{"formula": "hexagonal B2Nb", "sg": "No. 191", "case": "substitutional Rh impurity at the Nb site (Rh(Nb))", "xc": "PBEsol on r²SCAN geometries", "remark": "not checked against measurements", "defect formation energy of dissolved Rh, chemical potentials fixed by bulk Rh and bulk Nb [eV]": 2.55}